Computed values

HfPdCu [I4mm] by r2SCAN -> states at Fermi level with spin-orbit coupling 0.36 per eV per atom
Pd4Si [#65] by r2SCAN -> plasma frequency 5.38 eV, rms Fermi velocity 6.85 ×10⁵ m/s, resistivity times mean free path 12.1 ×10⁻¹⁶ Ω m², lowest plasma frequency 4.62 eV, highest plasma frequency 6.08 eV, resistivity times mean free path along best axis 10.0 ×10⁻¹⁶ Ω m²
Fr4ZnP2 [#166] by HSE06 -> calculated least direct gap 1.41 eV, calculated band gap with spin-orbit coupling 1.02 eV, calculated least direct gap with spin-orbit coupling 1.34 eV
ordered Mg4.5Zn0.5Ga [#123] by r2SCAN -> reflectance (450 nm) 82 %, reflectance (550 nm) 82 %, reflectance (633 nm) 85 %, reflectance (650 nm) 85 %